DFT results

| Compound | Space group | System | Functional | Remark | Result |
|---|---|---|---|---|---|
| tetragonal Sn<sub>4</sub>AgPd | P4/mmm | indium-on-tin substitution, site fraction 1/16 | GGA-PBEsol | - | density of states within about 0.4 eV of the Fermi energy 0.433 states/eV per atom |
| monoclinic ScK<sub>3</sub>F<sub>6</sub> | C2/m | - | DFT-LDA | doubtful | hole effective mass (harmonic mean over directions) 7.090 m0 |
| Sr3Co2O4Cl2 | I4/mmm | (101) surface, 3.8 Å film | GGA-PBEsol | - | net spin moment 0.5 Bohr magnetons per atom |
| monoclinic CuZnLi<sub>5</sub> | C2 | - | HSE | - | density of states within about 0.4 eV of the Fermi energy 0.325 states/eV per atom |